First-principles data

Q: What does PET-OMat-S (machine-learned potential) give for monoclinic YInSc2N4 (space group P2/m) (remark: without LO-TO splitting)?
A: The maximum zone-center phonon frequency (no LO-TO splitting) is 593 1/cm.

Task: estimate the PET-MAD-S 1.6 (machine-learned potential) result for trigonal HfLaSbO6 (space group P312) (remark: without LO-TO splitting).
Answer: maximum zone-center phonon frequency (no LO-TO splitting) 660 1/cm